Simulation summary

1. Cd in Ag at 450 K: r²SCAN grain-boundary segregation free energy ΔG_seg -0.088 eV, minimum segregation energy -0.148 eV, misfit volume ΔV 2.56 Å^3
2. Al with Mg in solid solution (800 K): r²SCAN grain-boundary segregation free energy ΔG_seg -0.314 eV, minimum segregation energy -0.421 eV, misfit volume ΔV 5.55 Å^3